Computed values

Q: What does PBEsol on rescaled r2SCAN geometries give for O trapped at a vacancy of Ti in titanium boride TiB2 (P6/mmm, no. 191) (O in 2-fold B coordination) (remark: not checked against measurements)?
A: The binding energy of interstitial O to the vacancy (positive if they attract, without zero-point energy) is 2.13 eV and the binding energy of interstitial O to the vacancy (positive if they attract, with zero-point energy from r2SCAN) is 2.16 eV.

Q: What does r2SCAN+rVV10 on rescaled r2SCAN geometries give for O trapped at a vacancy in Ag (Fm-3m, no. 225) (O in 4-fold Ag coordination) (remark: not checked against measurements)?
A: The binding energy of interstitial O to the vacancy (positive if they attract, without zero-point energy) is 0.51 eV and the binding energy of interstitial O to the vacancy (positive if they attract, with zero-point energy from r2SCAN) is 0.54 eV.

Q: What does PBEsol on rescaled r2SCAN geometries give for O trapped at a vacancy of Al in CuAl2 intermetallic (I4/mcm, no. 140) (O in 3-fold Al coordination) (remark: not checked against measurements)?
A: The binding energy of interstitial O to the vacancy (positive if they attract, without zero-point energy) is 0.29 eV and the binding energy of interstitial O to the vacancy (positive if they attract, with zero-point energy from r2SCAN) is 0.29 eV.

Q: What does r2SCAN+rVV10 on rescaled r2SCAN geometries give for O trapped at a vacancy in Hf (P63/mmc, no. 194) (O in 5-fold Hf coordination) (remark: not checked against measurements; a site further from the vacancy may bind it more)?
A: The binding energy of interstitial O to the vacancy (positive if they attract, without zero-point energy) is 0.06 eV and the binding energy of interstitial O to the vacancy (positive if they attract, with zero-point energy from r2SCAN) is 0.06 eV.

Q: What does PBEsol on rescaled r2SCAN geometries give for O trapped at a vacancy of Rh in RhAl intermetallic (Pm-3m, no. 221) (O coordinated by 4 Al and 1 Rh) (remark: not checked against measurements)?
A: The binding energy of interstitial O to the vacancy (positive if they attract, without zero-point energy) is 2.47 eV and the binding energy of interstitial O to the vacancy (positive if they attract, with zero-point energy from r2SCAN) is 2.49 eV.

Q: What does r2SCAN+rVV10 on rescaled r2SCAN geometries give for O trapped at a vacancy of Ni in nickel silicide Ni3Si (Pm-3m, no. 221) (O coordinated by 1 Si and 2 Ni) (remark: not checked against measurements)?
A: The binding energy of interstitial O to the vacancy (positive if they attract, without zero-point energy) is 1.50 eV and the binding energy of interstitial O to the vacancy (positive if they attract, with zero-point energy from r2SCAN) is 1.54 eV.

Task: estimate the PBEsol on rescaled r2SCAN geometries result for O trapped at a vacancy of Ni in Ni2Si (Pnma) (the lowest of the inequivalent Ni sites, O next to 2 Si and 2 Ni) (remark: not checked against measurements; includes the vacancy's move to another kind of site).
Answer: binding energy of interstitial O to the vacancy (positive if they attract, without zero-point energy) 1.01 eV and binding energy of interstitial O to the vacancy (positive if they attract, with zero-point energy from r2SCAN) 1.01 eV

Task: estimate the RPBE on rescaled r2SCAN geometries result for O trapped at a vacancy of Ti in Ti5Si3 (P63/mcm) (the lowest of the inequivalent Ti sites, O next to 5 Ti) (remark: not checked against measurements; includes the vacancy's move to another kind of site; a site further from the vacancy may bind it more).
Answer: binding energy of interstitial O to the vacancy (positive if they attract, without zero-point energy) -0.52 eV and binding energy of interstitial O to the vacancy (positive if they attract, with zero-point energy from r2SCAN) -0.52 eV

Q: What does DFT-r2SCAN give for O trapped at a vacancy of Ni in Ni2Al3 intermetallic (P-3m1, no. 164) (O in 4-fold Al coordination) (remark: not checked against measurements)?
A: The binding energy of interstitial O to the vacancy (positive if they attract, without zero-point energy) is 1.11 eV and the binding energy of interstitial O to the vacancy (positive if they attract, with zero-point energy) is 1.12 eV.

Task: estimate the r2SCAN+rVV10 on rescaled r2SCAN geometries result for O trapped at a vacancy of Co in cobalt silicide CoSi (P213, no. 198) (O coordinated by 2 Si and 1 Co) (remark: not checked against measurements).
Answer: binding energy of interstitial O to the vacancy (positive if they attract, without zero-point energy) 1.76 eV and binding energy of interstitial O to the vacancy (positive if they attract, with zero-point energy from r2SCAN) 1.78 eV

Task: estimate the RPBE on rescaled r2SCAN geometries result for O trapped at a vacancy of Mo in molybdenum silicide Mo3Si (Pm-3n, no. 223) (O coordinated by 1 Si and 2 Mo) (remark: not checked against measurements).
Answer: binding energy of interstitial O to the vacancy (positive if they attract, without zero-point energy) 2.02 eV and binding energy of interstitial O to the vacancy (positive if they attract, with zero-point energy from r2SCAN) 2.05 eV

Task: estimate the r2SCAN+rVV10 on rescaled r2SCAN geometries result for O trapped at a vacancy of W in tungsten carbide WC (P-6m2, no. 187) (O adjacent to 5 W and 1 C, with off-site displacement of host C) (remark: not checked against measurements).
Answer: binding energy of interstitial O to the vacancy (positive if they attract, without zero-point energy) 4.36 eV and binding energy of interstitial O to the vacancy (positive if they attract, with zero-point energy from r2SCAN) 4.42 eV

Q: What does r2SCAN+rVV10 on rescaled r2SCAN geometries give for O trapped at a vacancy of Pd in palladium silicide Pd2Si (P-62m, no. 189) (minimum-energy V_Pd site, O neighbors: 2 Si) (remark: not checked against measurements; the whole cell distorts, so it may depend much on the cell's size)?
A: The binding energy of interstitial O to the vacancy (positive if they attract, without zero-point energy) is 1.20 eV and the binding energy of interstitial O to the vacancy (positive if they attract, with zero-point energy from r2SCAN) is 1.19 eV.